Li₂HgSiSe₄ (Pmn2₁)
functional: PBEsol+D3(BJ)
remark: doubtful: it includes the strain energy of another functional's geometry
ΔE_f: -0.73 eV/atom

Mg₂Sc₂Cu (I4/mmm), neutral Mg-site vacancy (VMg), 25-atom supercell
functional: HISS
remark: doubtful: the average over energy may be far from the value at the Fermi level itself, and can even change the other way
mean density of states in a window of roughly ±0.4 eV centred on E_F: 0.461 states/eV per atom

Ag4Al3 (P1), neutral Ag vacancy (site 4 of 4), 28-atom cell, Al-rich
functional: HSE06
remark: doubtful: it includes the strain energy of another functional's geometry
formation energy E_f: 0.60 eV

Ge₅Si (C2/m), As atom occupying a Si lattice site (AsSi), 1 in every 6 substituted
functional: HSE06
calculated largest E_g near the Fermi energy: 0.712 eV
calculated HOMO-LUMO gap: 0.000 eV

Ag₂RuBr₆, neutral Ag-site vacancy (VAg) in a sheet, 36-atom supercell
functional: r²SCAN
electron affinity: 6.34 eV

ZrMoSi (Pnma), (001) surface, 4.1 Å film
functional: HSE03
workfunction: 4.20 eV

ordered YSc₀.₅Al₀.₅N₂ (C2/m), Hf atom occupying an Y lattice site (HfY), 1 in every 8 substituted
functional: rev-vdW-DF2
calculated largest E_g near the Fermi energy: 0.342 eV
calculated HOMO-LUMO gap: 0.000 eV

magnesium orthosilicate (Cmc2₁), Cu atom occupying a Mg lattice site (CuMg) (4-fold site), 1 in every 20 substituted
functional: r²SCAN
ΔE_sub: 4.58 eV

Nb₂V₂C₃(001) surface (C2/m), t_film = 10.0 Å
functional: HSE06
remark: doubtful: it includes the strain energy of another functional's geometry
surface energy per unit area: 2.40 J m-2

ordered ZnSn₀.₅Si₀.₂₅Ge₀.₂₅N₂ (Pm)
functional: r²SCAN
m_e*: 0.17 mₑ

strontium scandate (Fd3̄m), Sn atom occupying a Sc lattice site (SnSc), 1 in every 8 substituted
functional: PBEsol
calculated largest E_g near the Fermi energy: 2.271 eV
calculated HOMO-LUMO gap: 0.000 eV

PtGaAl₄ (I4₁/amd)
functional: HSE06
mean density of states in a window of roughly ±0.4 eV centred on E_F: 0.199 states/eV per atom

MgPtIn, (100) slab, roughly 14 Å in thickness, outermost In sites occupied by Al
functional: BEEF-vdW
mean density of states in a window of roughly ±0.2 eV centred on E_F: 0.265 states/eV per atom

Ru₂PtAg (Cm)
functional: LDA
mean density of states in a window of roughly ±0.4 eV centred on E_F: 0.875 states/eV per atom

NbFeB₄ (P6/mmm), Ru atom occupying a Fe lattice site (RuFe), 1 in every 4 substituted
functional: HSE06
remark: doubtful: it includes the strain energy of another functional's geometry
ΔE_sub: -0.64 eV

wurtzite-stannite Ag₂HgSnS₄
functional: MS-PBEl
remark: doubtful: it includes the strain energy of another functional's geometry
ΔE_f: -0.16 eV/atom

InGeO₃ (P3̄1m)
functional: PBEsol
Θ_D (elastic): 388.6 K

L12 UIr₃(111) surface, t_film = 6.9 Å
functional: PET-MAD-S 1.6 (machine-learned potential)
surface energy per unit area: 2.08 J m-2

Mo₃VSe₇Te (Cm), two-dimensional structure, 1L
functional: r2SCAN+D3(BJ)
mean density of states in a window of roughly ±0.2 eV centred on E_F: 0.490 states/eV per atom

Ta₃Au (P4/mmm), neutral Au-site vacancy (VAu), 32-atom supercell
functional: r²SCAN
mean density of states in a window of roughly ±0.4 eV centred on E_F: 0.849 states/eV per atom

YNi₄GaAl₂ (R3̄m)
functional: HISS
mean density of states in a window of roughly ±0.2 eV centred on E_F: 0.280 states/eV per atom

ordered Mg₀.₆₂₅Zn₀.₃₇₅O (Pm), neutral O-site vacancy (VO) (site 2 of 8), 32-atom supercell
functional: HSE06
calculated largest E_g near the Fermi energy: 2.732 eV
calculated HOMO-LUMO gap: 2.732 eV

MgPtAgGa (F4̄3m), In atom occupying a Mg lattice site (InMg), 1 in every 8 substituted
functional: HISS
mean density of states in a window of roughly ±0.4 eV centred on E_F: 0.263 states/eV per atom

SrNiGa₃ (I4mm)
functional: HSE06
elastic stiffness constant C33: 109.1 GPa
elastic stiffness constant C44: 40.96 GPa
Poisson's ratio (Voigt–Reuss–Hill average): 0.277

ordered LaIr₂As₀.₅P₁.₅ (P4̄m2), Si atom occupying an As lattice site (SiAs), 1 in every 4 substituted
functional: r²SCAN
ΔE_sub: -0.65 eV

indium monoselenide (Pmmn), Cd atom occupying an In lattice site (CdIn) (6-fold site), 1 in every 12 substituted
functional: r2SCAN+rVV10
mean density of states in a window of roughly ±0.4 eV centred on E_F: 0.120 states/eV per atom

Heusler MnPd₂In, Fe atom occupying a Mn lattice site (FeMn), 1 in every 8 substituted
functional: PBEsol
mean density of states in a window of roughly ±0.4 eV centred on E_F: 0.530 states/eV per atom
spin polarization ratio near the Fermi energy: -31.51 %
total magnetization of the cell: 32.62 μB
largest single-site spin moment (m_max): 3.970 μB

Co₂NiAl₅ (I4mm)
functional: HSE06
mean density of states in a window of roughly ±0.2 eV centred on E_F: 0.383 states/eV per atom

Y6MnAs2 (P-62m), (10-10) surface, 13.5 Å film
functional: HSE06
remark: doubtful: it includes the strain energy of another functional's geometry
surface energy per unit area: 0.84 J m-2

Cd5HgSe6 (R3), P substituting for Se (site 3 of 4), 1 in 12
functional: HSE06
calculated largest E_g near the Fermi energy: 1.071 eV
calculated HOMO-LUMO gap: 0.000 eV

Pd₂Au₇ (P3̄1m), Ni atom occupying an Au lattice site (NiAu) (next to 6 Au and 6 Pd), 1 in every 21 substituted
functional: HSE06
mean density of states in a window of roughly ±0.4 eV centred on E_F: 0.324 states/eV per atom

WMn₂Si (Fm3̄m), Ta atom occupying a W lattice site (TaW), 1 in every 8 substituted
functional: r²SCAN
mean density of states in a window of roughly ±0.4 eV centred on E_F: 0.518 states/eV per atom